Q: What does HSE06 ΔSCF on r²SCAN+rVV10 geometries give for a surface Ge atom (bonded to 4 Ge, and to Hf of the adsorbate; 1.7 Å below the adsorbate-free surface's top heavy atom) beside the adsorbed product of the step Hf(NMe2)4 → Hf(NMe2)3* + NMe2* on clean Ge(100)-p(2×2) with buckled dimers (surface concentration Γ = 0.78 nm⁻²) (remark: its lab check passed, but had no case like this; a 3p hole stands in for the 3d one; the product may have lower forms)?
A: The germanium 3d5/2 ionisation energy referred to the adsorbate-free surface's vacuum level after calibration against a single measured line is 33.77 eV and the germanium 3d5/2 core-electron binding energy shift (ΔCEBE) from the same level in the substrate is -0.05 eV.